Calculated properties

When Cu3Au-type VIr3 is calculated with DFT (r2SCAN), the density of states within about 0.2 eV of the Fermi level is 0.480 states/eV per atom, the mean Fermi velocity is 5.218 10⁵ m/s, the Drude plasma energy (mean over directions) is 5.601 eV and the resistivity times mean free path, ρλ (mean over directions) is 10.72 10⁻¹⁶ Ω m².
When Hf2V3Mn in R-3m, #166 is calculated with DFT (r2SCAN), the density of states within about 0.2 eV of the Fermi level is 1.127 states/eV per atom.
We ran DFT (r2SCAN) on AlB3Sb4 in R3m, #160 and found that its density of states within about 0.2 eV of the Fermi level is 0.085 states/eV per atom.
We ran hybrid DFT (HSE06) on WAs2 in C2/m, #12 (biaxially strained by +0.5% in the (001) plane) and found that its density of states within about 0.2 eV of the Fermi level is 0.228 states/eV per atom, its energy relative to the unstrained cell is 0.882 meV/atom and its mean in-plane stress, positive in tension is 1.610 GPa.
We ran hybrid DFT (HSE06) on Hf2MoCu in P4/mmm and found that its density of states within about 0.2 eV of the Fermi level is 0.683 states/eV per atom and its mean Fermi velocity is 4.863 10⁵ m/s.
We ran DFT (r2SCAN) on HfPt2Cu in I4/mmm, #139 and found that its density of states within about 0.2 eV of the Fermi level is 0.345 states/eV per atom and its mean Fermi velocity is 6.146 10⁵ m/s.
We ran LDA+SOC on LaRu2SiAs in I4mm, #107 and found that its density of states within about 0.2 eV of the Fermi level is 0.463 states/eV per atom.
We ran DFT (PBEsol) on Co2Si in Fm-3m, #225 and found that its density of states within about 0.2 eV of the Fermi level is 1.440 states/eV per atom, its mean Fermi velocity is 2.986 10⁵ m/s, its spin polarisation near the Fermi level is -36.49 % and its largest spin moment on one atom is 0.262 μB.